BiSbSeTe2, nanosheet | r2SCAN | ΔE_f: -0.25 eV/atom
GeSi2 (100) (P21/m, no. 11), 11.0 Å film, hydrogen-capped | rev-vdW-DF2 | electron affinity χ: 3.84 eV
Gd2O3, (11-20) film, about 7 Å thick, with La for the outermost Gd | r2SCAN | IP: 3.73 eV
Cs2AuCuTeSe (P1) | M08-SO | calculated band gap E_g: 4.01 eV
ZnYGe (P63/mmc, no. 194) | PBEsol | average DOS within approximately ±0.4 eV of the Fermi level: 0.255 states/eV per atom
MnSr3N3 (Cmcm, no. 63), cadmium incorporated on the manganese sublattice, 1 in 4 | HSE06 (remark: doubtful: it includes the strain energy of another functional's geometry) | substitutional energy: 2.45 eV
Sn3Ge9Si2 (P1) | PBEsol | average DOS within approximately ±0.4 eV of the Fermi level: 0.064 states/eV per atom
Ni2CoSe4 (001) (C2/m, no. 12), 5.3 Å film | HSE06 | calculated band gap E_g: 0.00 eV